{"formula": "Cu2RuO4", "sg": "No. 2", "xc": "r²SCAN", "average volume per atom [Å³ per atom]": 11.2}
{"formula": "LiCu2BP2O8(OH)2", "sg": "No. 15", "xc": "r²SCAN", "bulk modulus K [GPa]": 67}
{"formula": "Li2Mn2GeO5", "sg": "No. 36", "xc": "r²SCAN", "mass density [g/cm3]": 4.00, "decomposition energy (negative if stable) [meV per atom]": 69, "cohesive energy [eV/atom]": 4.76}
{"formula": "MnCo2CuInSi", "sg": "No. 129", "xc": "r²SCAN", "remark": "the magnetic order is undecided", "magnetic moment per atom [μB per atom]": 1.03}
{"formula": "Zr4MnSi", "sg": "No. 124", "case": "(211) surface", "xc": "r²SCAN", "surface energy [J m⁻²]": 1.77}
{"formula": "Fe3CoAl6", "sg": "No. 123", "xc": "r²SCAN", "remark": "the magnetic order is undecided", "magnetic moment per atom [μB per atom]": 0.10}
{"formula": "Fe8Ni12Al3B6", "sg": "No. 225", "xc": "r²SCAN", "mass density [g/cm3]": 7.37, "decomposition energy (negative if stable) [meV per atom]": 134, "cohesive energy [eV/atom]": 5.08, "density of states at the Fermi energy [per eV per atom]": 0.77}
{"formula": "Sc2Mn3Ni", "sg": "No. 166", "case": "(20-25) surface", "xc": "r²SCAN", "surface energy [J m⁻²]": 1.79}
{"formula": "Rh2VIn", "sg": "No. 225", "case": "(111) surface", "xc": "r²SCAN", "vacuum work function [eV]": 3.72}
{"formula": "Be4AlC2N", "sg": "No. 186", "xc": "HSE", "calculated energy gap [eV]": 2.51}
{"formula": "Cu3MoO6", "sg": "No. 15", "xc": "r²SCAN", "magnetic moment per atom [μB per atom]": 0.00}
{"formula": "Co3In", "sg": "No. 129", "xc": "r²SCAN", "average volume per atom [Å³ per atom]": 14.1}